pristine monoclinic HfO₂(001), surface Hf atom (bonded to 6 O; 0.9 Å below the adsorbate-free surface's top heavy atom) beside reacted HCl (split into Cl (on Hf) and H (on O)), adsorbed at an areal density of 0.95/nm²
functional: r2SCAN+rVV10
remark: the surface is metastable, as it has a lower form; other products may be lower
minimum bond distance r_min(Hf–O): 2.04 Å
maximum Hf–O bond length: 2.24 Å